When the point defect $\mathrm{Rh_{Ga}}$ in β-Ga$_2$O$_3$ (octahedral Ga position, charge q = 0, defect density 1e20 cm⁻³) is calculated with PBEsol (partly with r²SCAN force constants) + T-matrix and Boltzmann transport (remark: the same calculation in r2SCAN missed its lab check), the mean phonon-defect scattering rate at 1.5 THz (mass perturbation only) is 0.13 ns⁻¹, the mean phonon-defect scattering rate at 2 THz (mass perturbation only) is 0.58 ns⁻¹, the mean phonon-defect scattering rate at 3 THz (mass perturbation only) is 5.0 ns⁻¹, the mean phonon-defect scattering rate at 4 THz (mass perturbation only) is 14 ns⁻¹ and the mean phonon-defect scattering rate at 6 THz (mass perturbation only) is 7.0 ns⁻¹.
We ran HSE06 (partly with r²SCAN force constants) + T-matrix and Boltzmann transport on the point defect $\mathrm{Fe_{Zn}}$ in GaInZnO$_4$ (No. 160) (ordered cell, 1 × 10²⁰ defects per cm³, each with charge +2 and 4 unpaired electrons, no phonon scattering by free carriers) (remark: the same calculation in r2SCAN missed its lab check on dopants that give free carriers; leaves out scattering by the defect's spin or reorientation; the real, disordered material conducts heat much less well) and found that its mean phonon-defect scattering rate at 1.5 THz (mass perturbation only) is 0.011 ns⁻¹.